DFT results

compound	system	functional	remark	l = 0 component of the spin population in the atom's PAW augmentation sphere [electrons]	p-projected spin density integrated over the atomic PAW sphere [electrons]	d-orbital spin population in the atom's PAW sphere [electrons]
a-In–Ga–Zn–O with cation ratio In:Ga:Zn = 1:3:6	Ga atom (neighbours O at 1.78, 1.82 and 1.84 Å; nearest metal Ga at 2.62 Å; 5.09 Å from the defect) at an O vacancy (charge +1; the missing O was bonded to 1 Ga and 3 Zn; nearest metals Zn at 2.1 Å, Zn at 2.2 Å, Zn at 2.5 Å, Ga at 2.5 Å and Ga at 3.1 Å)	LAK on r2SCAN geometries	a learned potential made the glass; this form is never the stable one in HSE06	0.038	0.086	0.022